First-principles data

compound  space group  case  method  theoretical band gap [eV]  expt.
tetragonal ordered PbSe0.4Te0.6  I4/mmm  (1 0 0)-oriented surface, 8.9 Å slab  HSE12  1.44  -
trigonal Ge2 Ni9 Pb1  P-3m1  -  HSE  0.00  -
Sc8SnGe3N2  Amm2  -  HSE03  0.00  -
monoclinic O2 Pb1  C2/m  (1 0 0)-oriented surface, 7.8 Å slab  HISS  1.78  bulk O2 Pb1 (β, P42/mnm): optical gap = 1.7 eV
tetragonal Ir8 V1  I4/mmm  (1 1 0)-oriented surface, 11.4 Å slab  HSEsol  0.00  -
CoNi2B  Cmcm  (110) surface, 10.3 Å film  HSE  0.00  -
tetragonal Ir1 La1 Rh1 Sb2  P4/nmm  (1 0 0)-oriented surface, 4.6 Å slab  PBEsol+DMFT  0.00  -
rhombohedral Bi3 P1 Rh4 S4  R3  -  mBJ  0.70  -